DFT results

Calculations on a neutral silicon vacancy (VSi) in orthorhombic GeSi₇Ti₄ [I2₁2₁2₁] (8d site (0.16, 0.25, 0.62), Si-rich conditions) with r²SCAN yield a unrelaxed formation energy of 2.41 eV and a change of net moment of 0.0 μB.
With HSE, we obtain for a random solid solution of MoS₁.₄₈₅Te₀.₅₁₅ [R3m] a gaps to the conduction edge at other points (near k = (0.33, 0.33, 0)) of 1.50 eV and a gaps to the conduction edge at other points (near k = (0.34, 0.33, 0.5)) of 1.52 eV.